## Ta4AuC2As (space group P-6m2), under biaxial strain of +1.6% in the (0001) plane
TM results
mean atomic volume: 14.6 Å3/atom

## 3R-MoSe2, +2% uniaxial deformation along [0001]
HSE06+D3 results
mean atomic volume: 20.5 Å3/atom